First-principles data

MoSn₂S₆ (C2/m, no. 12), two-dimensional (2D) nanosheet, 1-layer slab | rev-vdW-DF2 | mean density of states in a window of roughly ±0.2 eV centred on EF: 0.463 states/eV per atom | spin polarisation of the electronic states near the Fermi level: 52.69 % | maximum spin magnetic moment on a single atom: 0.632 μB
Mn₂Co₂₁B₆ (Fm3̄m, no. 225), palladium-on-cobalt substitution (12-fold site), substitution level 1/21 | DFT (PBEsol) | a-axis lattice constant: 10.32 Å | average distance from the impurity site to the 12 nearest atoms: 2.509 Å | atomic volume change ΔΩ/Ω0: 1.647 %
zinc-blende HgSe (F-43m), (110) surface, 13.1 Å film | hybrid DFT (HSE06) | calculated band gap: 0.90 eV [measured: bulk HgSe (F-43m): band gap 0.0 eV (zero-gap material)]
LaTh3Zn2 (Fmm2) | DFT (r2SCAN) | formation energy: -0.15 eV/atom
In₅GaN₃As₃ (P31m, no. 157) | DFT-LDA | second-order elastic constant C33: 166.1 GPa | second-order elastic constant C44: 23.46 GPa | isotropic Poisson ratio (VRH): 0.356 | HV (empirical estimate): 3.981 GPa
AgBiPI (R3m, no. 160), (112̄0) surface plane, 6.1 Å thick film | DFT (PBEsol) | surface energy γ: 0.32 J/m^2
ordered W₀.₅Mo₀.₅Si₂ (Cmmm, no. 65) | DFT (PBEsol) | a-axis lattice constant: 4.522 Å | length of lattice vector b: 7.822 Å | c-axis length: 4.524 Å | mass density: 8.139 g/cm^3 | average nearest-neighbor distance: 2.591 Å | shortest nearest-neighbor distance: 2.583 Å
MnFeNi₂ (I4̄m2, no. 119) | PET-OMat-S (machine-learned potential) | wavenumber of the lowest-lying optical phonon at the Brillouin zone centre (negative if imaginary): 204.8 cm⁻¹
VTaC₂ (R3̄m, no. 166) | DFT (PBEsol) (remark: doubtful: it includes the strain energy of another functional's geometry) | formation energy: -0.55 eV/atom
ZrTi₂N₃ (Immm, no. 71), (010) surface plane, 8.7 Å thick film | DFT (PBE) | work function φ: 2.62 eV
Mn₂PtNi (Pmmm, no. 47) | DFT-LDA (remark: doubtful; without LO-TO splitting) | top zone-centre optical mode: 295 cm⁻¹
WP (P6̄m2, no. 187), sulfur-on-phosphorus substitution, 25% S-doped | DFT (PBEsol) | mean density of states in a window of roughly ±0.4 eV centred on EF: 0.395 states/eV per atom
CuAl₂S₄, germanium-on-aluminum substitution (4-fold site) in a sheet, substitution level 1/8 | DFT (PBEsol) | mean density of states in a window of roughly ±0.4 eV centred on EF: 0.358 states/eV per atom
ZrSnS₄, two-dimensional (2D) nanosheet | DFT (r2SCAN) | E_vac − E_CBM: 6.21 eV
ordered Sn₀.₅Si₀.₅O₂ (Cmmm, no. 65) | DFT (PBE) (remark: doubtful: it includes the strain energy of another functional's geometry) | formation energy: -1.95 eV/atom
ordered Ge₀.₂₅Si₀.₇₅C (P3m1, no. 156), boron-on-carbon substitution (site 1 of 4), substitution level 1/16 | DFT (PBEsol) | a-axis lattice constant: 3.131 Å | c-axis length: 10.31 Å | average distance from the impurity site to the 4 nearest atoms: 1.958 Å | atomic volume change ΔΩ/Ω0: 1.363 %